TASK on r2SCAN geometries predicts that rutile GeO$_{2}$ (P42/mnm) with W/(W+Ge) = 6.25% (2.2×10²¹ cm⁻³) (neutral dopants repeated periodically, r2SCAN lattice constants of the undoped host, site symmetry mmm (D$_{2h}$), SOC neglected) (remark: not checked against measurements; another form is close in energy, and other methods may prefer it) has a calculated average energy above E$_{V}$ of the second-lowest majority-spin defect band in the gap of 3.10 eV, a calculated bottom of the second-lowest in-gap impurity band in the majority-spin channel, referenced to the valence band maximum of 3.01 eV, a calculated E$_{max}$ of the second-lowest majority-spin gap-state band above the VB edge of 3.16 eV, a filled fraction of the second-lowest in-gap impurity band (majority spin) of 100 %, a W projection of the second majority-spin impurity band up from the bottom of the gap of 70 % and a projection of the second-lowest majority-spin in-gap impurity band onto the atoms adjacent to W of 20 %.